Simulation summary

Calculations on SrCu2GeS4 (P3221) with r2SCAN (remark: signs depend on the cell's orientation) yield an electronic contribution to the electro-optic coefficient r11 of 0.25 pm/V and an electronic contribution to the electro-optic coefficient r41 of 0.00 pm/V.
With r²SCAN and r²SCAN+rVV10, we obtain for Sr<sub>2</sub>ZnSb<sub>2</sub> (Cmc2<sub>1</sub>, No. 36) (remark: signs depend on the cell's orientation) an electronic contribution to the electro-optic coefficient r33 of 4.09 pm/V, an electronic contribution to the electro-optic coefficient r42 of -0.61 pm/V, an electronic contribution to the electro-optic coefficient r13 of 0.41 pm/V, an electronic contribution to the electro-optic coefficient r51 of 0.43 pm/V and an electronic contribution to the electro-optic coefficient r23 of -0.63 pm/V.
Calculations on La<sub>3</sub>CuSiS<sub>7</sub> (P6<sub>3</sub>, No. 173) with r2SCAN (remark: signs depend on the cell's orientation) yield an electronic contribution to the electro-optic coefficient r33 of -0.03 pm/V, an electronic contribution to the electro-optic coefficient r51 of 0.18 pm/V, an electronic contribution to the electro-optic coefficient r13 of 0.17 pm/V and an electronic contribution to the electro-optic coefficient r41 of 0.00 pm/V.
Calculations on beta-tin(II) fluoride (P2<sub>1</sub>2<sub>1</sub>2<sub>1</sub>, No. 19) with r2SCAN (remark: signs depend on the cell's orientation) yield an electronic contribution to the electro-optic coefficient r41 of -0.08 pm/V, an electronic contribution to the electro-optic coefficient r63 of -0.08 pm/V and an electronic contribution to the electro-optic coefficient r52 of -0.08 pm/V.
With r2SCAN, we obtain for Ba<sub>2</sub>Ag<sub>2</sub>SeSF<sub>2</sub> (P4mm, No. 99) (remark: signs depend on the cell's orientation) an electronic contribution to the electro-optic coefficient r13 of -0.18 pm/V, an electronic contribution to the electro-optic coefficient r33 of -0.10 pm/V and an electronic contribution to the electro-optic coefficient r51 of -0.23 pm/V.
Calculations on MgCdTe<sub>2</sub> (Cm, No. 8) with r²SCAN and r²SCAN+rVV10 (remark: signs depend on the cell's orientation) yield an electronic contribution to the electro-optic coefficient r11 of 3.36 pm/V, an electronic contribution to the electro-optic coefficient r42 of -2.85 pm/V, an electronic contribution to the electro-optic coefficient r23 of -2.81 pm/V, an electronic contribution to the electro-optic coefficient r31 of -1.90 pm/V, an electronic contribution to the electro-optic coefficient r53 of -1.90 pm/V and an electronic contribution to the electro-optic coefficient r21 of -1.42 pm/V.
With r2SCAN, we obtain for MgBe<sub>2</sub>Se<sub>3</sub> (Cc, No. 9) (remark: signs depend on the cell's orientation) an electronic contribution to the electro-optic coefficient r33 of 0.50 pm/V, an electronic contribution to the electro-optic coefficient r11 of -0.48 pm/V, an electronic contribution to the electro-optic coefficient r21 of 0.44 pm/V, an electronic contribution to the electro-optic coefficient r62 of 0.45 pm/V, an electronic contribution to the electro-optic coefficient r42 of -0.33 pm/V and an electronic contribution to the electro-optic coefficient r51 of -0.32 pm/V.
With r2SCAN, we obtain for TlBSe<sub>3</sub> (Cc, No. 9) (remark: signs depend on the cell's orientation) an electronic contribution to the electro-optic coefficient r62 of -0.83 pm/V, an electronic contribution to the electro-optic coefficient r51 of 1.82 pm/V, an electronic contribution to the electro-optic coefficient r13 of 2.31 pm/V, an electronic contribution to the electro-optic coefficient r33 of -3.62 pm/V, an electronic contribution to the electro-optic coefficient r31 of -0.31 pm/V and an electronic contribution to the electro-optic coefficient r11 of -1.68 pm/V.
With r2SCAN, we obtain for Zn<sub>5</sub>In<sub>2</sub>S<sub>8</sub> (I-4m2, No. 119) (remark: signs depend on the cell's orientation) an electronic contribution to the electro-optic coefficient r13 of -1.96 pm/V and an electronic contribution to the electro-optic coefficient r51 of -1.95 pm/V.
With r²SCAN and r²SCAN+rVV10, we obtain for Ag<sub>3</sub>NbS<sub>4</sub> (P-43m, No. 215) (remark: signs depend on the cell's orientation) an electronic contribution to the electro-optic coefficient r41 of 0.56 pm/V.
With r²SCAN and r²SCAN+rVV10, we obtain for SbSeS5 (P1) (remark: signs depend on the cell's orientation) an electronic contribution to the electro-optic coefficient r22 of -4.54 pm/V, an electronic contribution to the electro-optic coefficient r33 of -1.00 pm/V, an electronic contribution to the electro-optic coefficient r31 of 1.88 pm/V, an electronic contribution to the electro-optic coefficient r43 of -1.12 pm/V, an electronic contribution to the electro-optic coefficient r23 of -1.93 pm/V and an electronic contribution to the electro-optic coefficient r42 of -1.92 pm/V.
Calculations on Ag<sub>2</sub>GaAlTe<sub>4</sub> (I-4, No. 82) with r²SCAN and r²SCAN+rVV10 (remark: signs depend on the cell's orientation) yield an electronic contribution to the electro-optic coefficient r41 of -5.14 pm/V, an electronic contribution to the electro-optic coefficient r63 of -5.12 pm/V, an electronic contribution to the electro-optic coefficient r13 of 0.62 pm/V and an electronic contribution to the electro-optic coefficient r51 of 0.62 pm/V.